Calculated properties

When the gas-phase protolysis HfF4 + HN(CH3)2 → Hf(N(CH3)2)F3 + HF is calculated with collision-limit rate theory on r²SCAN-D4//ωB97X-D3(BJ) (remark: the same calculation in ωB97M-V missed its lab check on rates; no saddle was found, and the real rate may be far lower; the pair may be trapped as a complex; a second search found a slower path, over a saddle), the log10 of an upper bound on the rate constant in cm³ molecule⁻¹ s⁻¹ (100 °C, high-pressure limit) is -24.3, the log10 of an upper bound on the rate constant in cm³ molecule⁻¹ s⁻¹ (200 °C, high-pressure limit) is -21.2, the log10 of an upper bound on the rate constant in cm³ molecule⁻¹ s⁻¹ (300 °C, high-pressure limit) is -19.1 and the log10 of an upper bound on the rate constant in cm³ molecule⁻¹ s⁻¹ (400 °C, high-pressure limit) is -17.7.

We ran collision-limit rate theory on r²SCAN-D4//ωB97X-D3(BJ) on the gas-phase ligand exchange VCl4 + BH3 → VHCl3 + BH2Cl (remark: not checked against measurements; no saddle was found, and the real rate may be far lower; a second search found a slower path, over a saddle) and found that its log10 of an upper bound on the rate constant in cm³ molecule⁻¹ s⁻¹ (100 °C, high-pressure limit) is -13.7, its log10 of an upper bound on the rate constant in cm³ molecule⁻¹ s⁻¹ (200 °C, high-pressure limit) is -12.3, its log10 of an upper bound on the rate constant in cm³ molecule⁻¹ s⁻¹ (300 °C, high-pressure limit) is -11.3 and its log10 of an upper bound on the rate constant in cm³ molecule⁻¹ s⁻¹ (400 °C, high-pressure limit) is -10.7.

When the vapor-phase conversion of InF₃ to In(N(CH₃)₂)F₂ by protonolysis with HN(CH₃)₂ (byproduct HF) is calculated with collision-limit rate theory on PBE0-D3(BJ)//ωB97X-D3(BJ) (remark: the same calculation in ωB97M-V missed its lab check on rates; no saddle was found, and the real rate may be far lower; the pair may be trapped as a complex), the log10 of an upper bound on the rate constant in cm³ molecule⁻¹ s⁻¹ (100 °C, high-pressure limit) is -13.6, the log10 of an upper bound on the rate constant in cm³ molecule⁻¹ s⁻¹ (200 °C, high-pressure limit) is -12.9, the log10 of an upper bound on the rate constant in cm³ molecule⁻¹ s⁻¹ (300 °C, high-pressure limit) is -12.4 and the log10 of an upper bound on the rate constant in cm³ molecule⁻¹ s⁻¹ (400 °C, high-pressure limit) is -12.1.

When the ligand redistribution Sc(C₂H₅)₂Cl(g) + Zn(C₂H₅)₂(g) → Sc(C₂H₅)₃(g) + Zn(C₂H₅)Cl(g) is calculated with collision-limit rate theory on PW6B95-D3(BJ)//ωB97X-D3(BJ) (remark: not checked against measurements; no saddle was found, and the real rate may be far lower), the log10 of an upper bound on the rate constant in cm³ molecule⁻¹ s⁻¹ (100 °C, high-pressure limit) is -20.2, the log10 of an upper bound on the rate constant in cm³ molecule⁻¹ s⁻¹ (200 °C, high-pressure limit) is -17.8, the log10 of an upper bound on the rate constant in cm³ molecule⁻¹ s⁻¹ (300 °C, high-pressure limit) is -16.3 and the log10 of an upper bound on the rate constant in cm³ molecule⁻¹ s⁻¹ (400 °C, high-pressure limit) is -15.2.

We ran collision-limit rate theory on PBE0-D3(BJ)//ωB97X-D3(BJ) on the ligand redistribution HfH₃Cl(g) + SiH₄(g) → HfH₄(g) + SiH₃Cl(g) (remark: not checked against measurements; no saddle was found, and the real rate may be far lower) and found that its log10 of an upper bound on the rate constant in cm³ molecule⁻¹ s⁻¹ (100 °C, high-pressure limit) is -28.9, its log10 of an upper bound on the rate constant in cm³ molecule⁻¹ s⁻¹ (200 °C, high-pressure limit) is -24.7, its log10 of an upper bound on the rate constant in cm³ molecule⁻¹ s⁻¹ (300 °C, high-pressure limit) is -22.0 and its log10 of an upper bound on the rate constant in cm³ molecule⁻¹ s⁻¹ (400 °C, high-pressure limit) is -20.1.

When the gas-phase protolysis NiClF + HF → NiF2 + HCl is calculated with collision-limit rate theory on ωB97M-V//ωB97X-D3(BJ) (remark: this method missed its lab check on rates; no saddle was found, and the real rate may be far lower), the log10 of an upper bound on the rate constant in cm³ molecule⁻¹ s⁻¹ (100 °C, high-pressure limit) is -16.1, the log10 of an upper bound on the rate constant in cm³ molecule⁻¹ s⁻¹ (200 °C, high-pressure limit) is -14.7, the log10 of an upper bound on the rate constant in cm³ molecule⁻¹ s⁻¹ (300 °C, high-pressure limit) is -13.7 and the log10 of an upper bound on the rate constant in cm³ molecule⁻¹ s⁻¹ (400 °C, high-pressure limit) is -13.0.

We ran collision-limit rate theory on PW6B95-D3(BJ)//ωB97X-D3(BJ) on the gas-phase ligand exchange HfI4 + Ga(CH3)3 → Hf(CH3)I3 + Ga(CH3)2I (remark: not checked against measurements; no saddle was found, and the real rate may be far lower) and found that its log10 of an upper bound on the rate constant in cm³ molecule⁻¹ s⁻¹ (100 °C, high-pressure limit) is -10.9, its log10 of an upper bound on the rate constant in cm³ molecule⁻¹ s⁻¹ (200 °C, high-pressure limit) is -10.3, its log10 of an upper bound on the rate constant in cm³ molecule⁻¹ s⁻¹ (300 °C, high-pressure limit) is -9.9 and its log10 of an upper bound on the rate constant in cm³ molecule⁻¹ s⁻¹ (400 °C, high-pressure limit) is -9.7.